Simulation summary

At the r²SCAN+U level, VMgF₅ [P2₁/c] shows a V NQCC (absolute value) of 8.20 MHz and a highest zero-field quadrupole resonance frequency of the V nuclei of 1.75 MHz. According to r²SCAN+U, Np₂LiKCl₈ [P-1] has a Li NQCC (absolute value) of 0.114 MHz and a highest zero-field quadrupole resonance frequency of the Li nuclei of 0.058 MHz. At the DFT (r2SCAN) level, PdOsZr₂Sb₂ [I-42d] shows a Sb NQCC (absolute value) of 40.3 MHz and a highest zero-field quadrupole resonance frequency of the Sb nuclei of 10.9 MHz. At the DFT (r2SCAN) level, CrMoNb₆ [I4/mmm] shows a Cr NQCC (absolute value) of 1.48 MHz and a highest zero-field quadrupole resonance frequency of the Cr nuclei of 0.741 MHz. At the r²SCAN+rVV10 level, C₂₉H₃₂N₄O₄ [I-4] shows a N NQCC (absolute value) of 4.29 MHz and a highest zero-field quadrupole resonance frequency of the N nuclei of 3.50 MHz. At the r²SCAN+U level, Sr₆BiFeB₆O₁₈ [R-3] shows a Bi NQCC (absolute value) of 73.9 MHz, a highest zero-field quadrupole resonance frequency of the Bi nuclei of 12.3 MHz, an electric field gradient Vzz at Fe of 1.35 ×10²¹ V/m², an EFG asymmetry parameter η at the Fe site of 0.00, an electric field gradient Vzz at B of 3.10 ×10²¹ V/m² and an EFG asymmetry parameter η at the B site of 0.21. According to DFT (r2SCAN), GaPtTi₂ [P4/mmm] has a Ga NQCC (absolute value) of 25.1 MHz and a highest zero-field quadrupole resonance frequency of the Ga nuclei of 12.6 MHz. According to DFT (r2SCAN), In₂ZrSc₅ [Pbam] has an In NQCC (absolute value) of 15.5 MHz and a highest zero-field quadrupole resonance frequency of the In nuclei of 2.58 MHz. At the DFT (r2SCAN) level, Be₂ZnBaO₄ [P-62c] shows a Zn NQCC (absolute value) of 64.5 MHz, a highest zero-field quadrupole resonance frequency of the Zn nuclei of 19.4 MHz, an electric field gradient Vzz at Be of -0.25 ×10²¹ V/m², an EFG asymmetry parameter η at the Be site of 0.00, a Be NQCC (absolute value) of 0.325 MHz and a highest zero-field quadrupole resonance frequency of the Be nuclei of 0.162 MHz. At the DFT (r2SCAN) level, beta-LiAsSe₂ shows an As NQCC (absolute value) of 127 MHz and a highest zero-field quadrupole resonance frequency of the As nuclei of 65.0 MHz. At the DFT (r2SCAN) level, Sr2Pd6As3 [P-62m] shows an As NQCC (absolute value) of 24.2 MHz and a highest zero-field quadrupole resonance frequency of the As nuclei of 12.1 MHz. According to r²SCAN+U, CoSrAsO₆ [P312] has a Co NQCC (absolute value) of 155 MHz, a highest zero-field quadrupole resonance frequency of the Co nuclei of 33.2 MHz, an electric field gradient Vzz at As of 0.79 ×10²¹ V/m², an EFG asymmetry parameter η at the As site of 0.04, an As NQCC (absolute value) of 5.94 MHz and a highest zero-field quadrupole resonance frequency of the As nuclei of 2.97 MHz. According to DFT (r2SCAN), SnCuPdNi [I-4m2] has a Pd NQCC (absolute value) of 61.7 MHz, a highest zero-field quadrupole resonance frequency of the Pd nuclei of 18.5 MHz, an electric field gradient Vzz at Cu of -3.10 ×10²¹ V/m², an EFG asymmetry parameter η at the Cu site of 0.00, a Cu NQCC (absolute value) of 16.5 MHz and a highest zero-field quadrupole resonance frequency of the Cu nuclei of 8.23 MHz. According to DFT (r2SCAN), C38-type AlMnGe has an Al NQCC (absolute value) of 8.49 MHz, a highest zero-field quadrupole resonance frequency of the Al nuclei of 2.55 MHz, an electric field gradient Vzz at Ge of -7.88 ×10²¹ V/m², an EFG asymmetry parameter η at the Ge site of 0.00, a Ge NQCC (absolute value) of 37.4 MHz and a highest zero-field quadrupole resonance frequency of the Ge nuclei of 6.23 MHz. According to DFT (r2SCAN), AlIn₂Au₄Ba [R-3m] has an In NQCC (absolute value) of 101 MHz, a highest zero-field quadrupole resonance frequency of the In nuclei of 16.8 MHz, an electric field gradient Vzz at Al of 0.49 ×10²¹ V/m², an EFG asymmetry parameter η at the Al site of 0.00, an Al NQCC (absolute value) of 1.74 MHz and a highest zero-field quadrupole resonance frequency of the Al nuclei of 0.522 MHz. According to DFT (r2SCAN), AlK₂CsF₆ [P2₁/c] has a K NQCC (absolute value) of 3.17 MHz, a highest zero-field quadrupole resonance frequency of the K nuclei of 1.70 MHz, an electric field gradient Vzz at Al of -0.24 ×10²¹ V/m², an EFG asymmetry parameter η at the Al site of 0.93, an Al NQCC (absolute value) of 0.849 MHz and a highest zero-field quadrupole resonance frequency of the Al nuclei of 0.227 MHz.